According to LDA, K4Cl3F (Pm-3m) (remark: doubtful: it includes the strain energy of another functional's geometry) has a KCl–KF mixing energy (Fm-3m endmembers as reference) of 77.48 meV per atom.